* amorphous InGaZnO4 of low density (4.75 g/cm³), Zn atom (bonded to 4 O; 3.29 Å from the defect) at an O vacancy holding one H (charge +1; as H on metal; the missing O was bonded to 2 In and 1 Ga; nearest metals Ga at 1.8 Å, In at 2.3 Å, In at 2.4 Å, Ga at 3.3 Å and Zn at 3.4 Å): LAK on r²SCAN geometries (remark: such values missed their lab check; a learned potential made the glass) quadrupole coupling C_Q of ⁶⁷Zn 34.2 MHz